DFT results

1. NbWSe3Te [P3m1], -2% biaxial strain in the (0001) plane: rev-vdW-DF2 lattice constant a 3.367 Å, lattice constant c 13.23 Å, density 8.195 g/cm³, mean distance to the nearest neighbour 2.598 Å, shortest distance from Te to its first shell of neighbours 2.724 Å, longest distance from Te to its first shell of neighbours 2.724 Å
2. Pd2PtCo3O6 [C2/m], +0.75% biaxial strain in the (010) plane: DFT-PBEsol lattice constant a 11.97 Å, lattice constant b 2.790 Å, lattice constant c 8.842 Å, density 9.264 g/cm³, mean distance to the nearest neighbour 1.915 Å, shortest distance from Co to its first shell of neighbours 1.884 Å